Al3Zr (I4/mmm), randomly placed interstitial O atoms, D023 structure, 12.0 per 100 lattice sites by LDA on PBEsol geometries → electronic density of states at the Fermi energy, N(EF) 0.33 states/(eV atom)
tungsten silicide (No. 139), randomly placed interstitial O atoms, concentration of 3.2 per 100 host sites by r²SCAN on PBEsol geometries → electronic density of states at the Fermi energy, N(EF) 0.079 states/(eV atom)
nickel disilicide (No. 225), free-standing 0.62 nm thick (111) film, 6 atomic planes, both surfaces ending in Si 0.78 Å above the adjacent Ni plane as cut, ordered N overlayer adsorbed on the upper surface at a coverage of 8 atoms nm⁻² by r2SCAN (remark: the adsorbed layer is unstable against desorbing as molecules) → density of states at the Fermi energy per conductor atom 0.245 states/(eV atom)
RhAl (Pm-3m), free-standing 1.52 nm diameter [110] nanowire, 58 atoms per repeat, as Al29Rh29 by r2SCAN (remark: magnetic here, unlike the bulk, perhaps spuriously; its moments gain little, and may vanish with more k-points) → electronic density of states at the Fermi energy, N(EF) 0.235 states/(eV atom)
AlRe₂ (No. 139), randomly placed Re vacancies, c = 6.2/100 per lattice site, or 9% relative to Re sites only by PBEsol → electronic density of states at the Fermi energy, N(EF) 0.51 states/(eV atom)
gold (No. 225), free-standing 0.99 nm diameter [111] nanowire, 31 atoms/cell by r2SCAN → electronic density of states at the Fermi energy, N(EF) 0.389 states/(eV atom)
amorphous-phase Al₃V, from a melt-quench simulation by LDA on PBEsol geometries (remark: a learned potential made the glass) → D(EF) 0.59 states/(eV atom), energy above the I4/mmm crystal 0.240 eV/atom
CuAl2 (I4/mcm), free-standing 1.13 nm thick (110) film, 11 atomic layers, both faces Al-terminated and cut 0.77 Å above the next Cu layer by RPBE on rescaled r²SCAN geometries → electronic density of states at the Fermi energy, N(EF) 0.348 states/(eV atom)
tantalum disilicide (No. 180), free-standing 0.44 nm thick (0001) film, 2 ML thick by PBEsol on rescaled r²SCAN geometries → electronic density of states at the Fermi energy, N(EF) 0.575 states/(eV atom)
titanium(III) nitride (No. 225), free-standing 0.45 nm thick (110) film, 3 ML thick by RPBE on rescaled r²SCAN geometries → electronic density of states at the Fermi energy, N(EF) 0.557 states/(eV atom)
cobalt disilicide (No. 225), free-standing 0.44 nm thick (100) film, atomic layers: 3, termination: Si on both faces by PBEsol on rescaled r²SCAN geometries → electronic density of states at the Fermi energy, N(EF) 0.566 states/(eV atom)
VSi2 (P6222), randomly placed V atoms on Si sites, 5.8 per 100 lattice sites, or 9% of the Si sites by PBEsol → electronic density of states at the Fermi energy, N(EF) 0.55 states/(eV atom)